Simulation summary

We ran MACE-MPA-0 (machine-learned potential) on the (100) Co<sub>2</sub>Pt surface in Pnma, No. 62 (7.7 Å film) and found that its surface energy γ is 2.33 J/m².
We ran DFT-r2SCAN on the (110) surface of ZrTa2Nb3 in P4/mmm (7.0 Å film) and found that its surface energy γ is 2.13 J/m².
When the (010) ScBi<sub>3</sub>O<sub>6</sub> surface in P2<sub>1</sub>/c, No. 14 (9.2 Å film) is calculated with DFT-PBEsol, the surface energy γ is 0.52 J/m².
We ran DFT-PBEsol on the (001) Sc<sub>2</sub>Zr<sub>2</sub>N<sub>3</sub> surface in C2/m, No. 12 (10.9 Å film) and found that its surface energy γ is 2.16 J/m².
We ran DFT-r2SCAN on the (110) W<sub>4</sub>Pt<sub>5</sub>Cu surface in P4/mmm, No. 123 (7.7 Å film) and found that its surface energy γ is 2.67 J/m².
When the (100) Ga<sub>4</sub>NPAs<sub>2</sub> surface in I-42m, No. 121 (13.3 Å film) is calculated with PET-OMat-S (machine-learned potential), the surface energy γ is 0.99 J/m².
When the (100) KCd<sub>2</sub>F<sub>5</sub> surface in Immm, No. 71 (3.5 Å film) is calculated with SevenNet-0 (machine-learned potential), the surface energy γ is 0.25 J/m².
When the (0001) surface of Fe4Co in P-3m1 (19.2 Å film) is calculated with DFT-PBEsol, the surface energy γ is 3.32 J/m².
When the (010) GeSiN<sub>2</sub>O surface in Cc, No. 9 (5.6 Å film) is calculated with MS1 (remark: doubtful: it includes the strain energy of another functional's geometry), the surface energy γ is 1.91 J/m².
We ran HSE12s on the (100) V<sub>3</sub>Ru<sub>5</sub> surface in Pbam, No. 55 (13.0 Å film) (remark: doubtful: it includes the strain energy of another functional's geometry) and found that its surface energy γ is 3.47 J/m².
We ran r²SCAN+D3(BJ)-ATM on the (100) Ca<sub>2</sub>MgSe<sub>3</sub> surface in Immm, No. 71 (4.0 Å film) and found that its surface energy γ is 0.77 J/m².
When the (110) surface of ZnO2 in Pa-3 (6.9 Å film) is calculated with DFT-r2SCAN, the surface energy γ is 1.44 J/m².